r2SCAN predicts that Co5Ti4Mg (110) [P4/mmm, tetragonal] has a surface energy of 2.24 J/m².
r2SCAN gives AlNbIr2 (112) [I4/mmm, tetragonal] a surface energy of 2.02 J/m².
r2SCAN gives HgK2GeTe4 (110) [I-42m, tetragonal] (remark: perhaps lowered by a distortion) a surface energy of 0.51 J/m².
r2SCAN predicts that Sn2Ti6N (10-10) [P-3m1, trigonal] has a surface energy of 1.52 J/m².
r2SCAN predicts that Cd8Pt4Ca3 (311) [Fm-3m, cubic] has a surface energy of 0.96 J/m².
r2SCAN gives W3I7 (11-1) [P2_1/c, monoclinic] a surface energy of 0.09 J/m².
r2SCAN predicts that the (310) surface of Sc3SeS3 [I4132] has a surface energy of 0.70 J/m².
r2SCAN predicts that GaVMn2 (210) [Fm-3m, cubic] has a surface energy of 1.85 J/m².